Calculated properties

* thermal ALD of Ir on Ir(111) from Ir(CH2CHCHCH2)Cp, then NH3, then H2, doses: 10 Pa for 2 s then 100 Pa for 10 s then 100 Pa for 10 s, with 5 s purges: a mean-field microkinetic model on r²SCAN+rVV10//rev-vdW-DF2 (worse than guessing on published processes) (remark: this model missed its lab check; the model has no sink for the precursor's carbon, so any that stays limits growth; no growth of Ir; that may be false, as this functional puts deposition too far uphill; not yet steady) net growth per cycle (GPC) of Ir at 200 °C 0.010 atoms/nm²